* monoclinic GeSi5N8 (#6), substitutional C on the N site (C_N) (site 2 of 8), 6.25% C: PBE0@PBE calculated energy gap between occupied and unoccupied states 2.453 eV, total magnetization of the cell 1 μB, maximum atom-resolved spin moment 0.227 μB
* monoclinic Hf2Se3Te (#11), neutral Se monovacancy (V_Se) (site 1 of 3), 24-atom cell: PBE (remark: doubtful: the moment doesn't fit the electron count, so bands are partly filled on this k-mesh) calculated energy gap between occupied and unoccupied states 0.000 eV
* orthorhombic MgZnGeO4 (#24), neutral Ge monovacancy (V_Ge), 28-atom cell: HSE06@PBE calculated energy gap between occupied and unoccupied states 2.362 eV, total magnetization of the cell 4 μB, maximum atom-resolved spin moment 0.480 μB
* monoclinic Ga2Al3Sb5 (#8), neutral Sb monovacancy (V_Sb) (site 2 of 5), 30-atom cell: r2SCAN calculated energy gap between occupied and unoccupied states 0.000 eV
* Mo2S3Te (P3m1), neutral Mo interstitial, 24-atom cell: rev-vdW-DF2 (remark: doubtful: the cells may differ in a second way, such as a distortion that only some of them made, so their differences needn't come from the stated change) calculated energy gap between occupied and unoccupied states 0.000 eV
* In3GaTeSe3 (P3m1): PBE+D3(BJ) calculated energy gap between occupied and unoccupied states 0.038 eV
* InGa4Sb5 (Cm), neutral Ga vacancy (site 4 of 4), 30-atom cell: PBEsol calculated energy gap between occupied and unoccupied states 0.000 eV
* triclinic Cd3Hg3Se2Te4 (#1), substitutional Sb on the Se site (Sb_Se) (site 1 of 2), 1 in 4: r2SCAN calculated energy gap between occupied and unoccupied states 0.000 eV
* GeSi2 (P3m1), neutral Ge vacancy (next to 4 Ge), 48-atom cell: GFN1-xTB (tight binding) calculated energy gap between occupied and unoccupied states 0.000 eV
* monoclinic Ge3Si (#12), neutral Si monovacancy (V_Si), under +0.8% of biaxial strain in the (100) plane ({111} on the underlying cubic axes), 32-atom cell: GFN1-xTB (tight binding) calculated energy gap between occupied and unoccupied states 0.000 eV
* rhombohedral CaMg4O5 (#166), substitutional P on the O site (P_O) (site 2 of 3), 20% P: LAK calculated energy gap between occupied and unoccupied states 0.000 eV
* cubic Hg4Te3Se (#215), substitutional Sb on the Se site (Sb_Se), 1 in 4: r2SCAN calculated energy gap between occupied and unoccupied states 0.000 eV
* Al3BiAsSb (P3m1), Pb substituting for Al (next to 1 As and 3 Sb), 1 in 12: PBEsol (remark: doubtful: the moment doesn't fit the electron count, so bands are partly filled on this k-mesh) calculated energy gap between occupied and unoccupied states 0.000 eV
* tetragonal Na3PaF8 (#139), substitutional O on the F site (O_F), 6.25% O: HSE06 calculated energy gap between occupied and unoccupied states 3.554 eV, total magnetization of the cell 1 μB, maximum atom-resolved spin moment 0.734 μB
* trigonal SiGe (#164), under -1.2% of biaxial strain in the (0001) plane: LDA calculated energy gap between occupied and unoccupied states 0.052 eV, calculated width of the largest electronic gap close to EF 0.224 eV [expt.: Si0.5Ge0.5 (alloy, amorphous): optical gap 1.45 eV (film, hydrogenated a-Si,Ge:H, about 50 at.% Ge, glow discharge, Tauc plot)]
* trigonal Cd3HgZn2Se6 (#156), neutral Se monovacancy (V_Se) (site 3 of 6), 36-atom cell: HSE06@PBE calculated energy gap between occupied and unoccupied states 0.807 eV
* Sn3SSe5, Bi substituting for Se (site 4 of 5) in a sheet, 1 in 15: HSE06 calculated energy gap between occupied and unoccupied states 0.165 eV, maximum atom-resolved spin moment 0.243 μB
* orthorhombic InGaAs2 (#38): vdW-DF-cx calculated energy gap between occupied and unoccupied states 0.062 eV
* monoclinic Ga2Al2GeO8 (#12), substitutional N on the O site (N_O) (next to 2 Al), 1 in 16: HSE06@PBE calculated energy gap between occupied and unoccupied states 3.236 eV, total magnetization of the cell 1 μB, maximum atom-resolved spin moment 0.290 μB
* monoclinic In5P2AsSb2 (#8), neutral Sb monovacancy (V_Sb) (site 1 of 2), 30-atom cell: AM05 calculated energy gap between occupied and unoccupied states 0.000 eV
* InSb: LAK calculated energy gap between occupied and unoccupied states 0.050 eV
* tetragonal PdS: PBEsol calculated energy gap between occupied and unoccupied states 0.000 eV
* NaMgBO3 (C2/c), Ge substituting for B, 16.7% Ge: PBE0@PBE calculated energy gap between occupied and unoccupied states 2.703 eV, total magnetization of the cell 1 μB, maximum atom-resolved spin moment 0.192 μB
* rhombohedral CdZnO2 (#160), substitutional Al on the Cd site (Al_Cd), 1 in 7: PBEsol calculated energy gap between occupied and unoccupied states 0.000 eV